Simulation summary

Within r²SCAN+D3(BJ), tellurium disulfide (TeS2) [C2] (+6.75% shear strain between [001] and [010]) (remark: doubtful: it relaxed to a cell whose proportions differ from the given one's by over 8%) is found to have an energy relative to the unstrained cell of 8.828 meV/atom and a shear stress of 1.525 GPa.
half-Heusler YPdSb [F-43m] (-1.2% biaxial strain in the (001) plane) was studied in PBEsol, where its energy relative to the unstrained cell equals 3.697 meV/atom and its mean in-plane stress, positive in tension equals -2.112 GPa.
Zn2SnSiAs4 [I-42m] (-0.8% biaxial strain in the (001) plane) was studied in r2SCAN, where its energy relative to the unstrained cell equals 1.030 meV/atom and its mean in-plane stress, positive in tension equals -0.902 GPa.
silicon carbide (SiC) [Imm2] (-1.5% biaxial strain in the (001) plane) was studied in PBEsol, where its energy relative to the unstrained cell equals 8.130 meV/atom and its mean in-plane stress, positive in tension equals -7.790 GPa.
Within PBEsol, K2Li2ThO4 (potassium lithium thorium oxide) [C2/m] (-2.25% biaxial strain in the (001) plane, other dimensions held) is found to have an energy relative to the unstrained cell of 7.465 meV/atom and a mean in-plane stress, positive in tension of -3.533 GPa.
Within SevenNet-0+D3(BJ) (machine-learned potential), HgZn3Se2Te2 [P3m1] (+3% uniaxial strain along [11-20], other dimensions held) is found to have an energy relative to the unstrained cell of 4.810 meV/atom and a uniaxial stress, positive in tension of 1.874 GPa.
Within GFN1-xTB (tight binding), GeSiC2 [P-6m2] (-0.5% uniaxial strain along [11-20]) is found to have an energy relative to the unstrained cell of 0.433 meV/atom and a uniaxial stress, positive in tension of -1.524 GPa.
Within MACE-MPA-0 (machine-learned potential), intermetallic RhPt5 [Cmmm] (-3% biaxial strain in the (010) plane) is found to have an energy relative to the unstrained cell of 23.17 meV/atom and a mean in-plane stress, positive in tension of -8.763 GPa.
Within MACE-MPA-0 (machine-learned potential), tantalum phosphide (TaP) [I41md] (-1.6% biaxial strain in the (001) plane) is found to have an energy relative to the unstrained cell of 10.52 meV/atom and a mean in-plane stress, positive in tension of -6.864 GPa.
Sc3AsS2Se4 [Cm] (+2.25% uniaxial strain along [010], other dimensions held) was studied in rVV10, where its energy relative to the unstrained cell equals 3.765 meV/atom and its uniaxial stress, positive in tension equals 2.239 GPa.
Within MACE-MPA-0 (machine-learned potential), Sn6Si3Ge [R3m] (-1% uniaxial strain along [11-20]) is found to have an energy relative to the unstrained cell of 0.443 meV/atom and a uniaxial stress, positive in tension of -0.486 GPa.
Ba2CdTeO6 [R-3] (+3.6% biaxial strain in the (0001) plane, other dimensions held) was studied in r2SCAN, where its energy relative to the unstrained cell equals 30.36 meV/atom and its mean in-plane stress, positive in tension equals 8.405 GPa.